At the DFT (r2SCAN) level, YHg [Pm-3m] (remark: without LO-TO splitting) shows an ω_max(Γ) of 98 1/cm.
At the DFT (r2SCAN) level, Zr3Te [I-4] (remark: without LO-TO splitting) shows an ω_max(Γ) of 221 1/cm.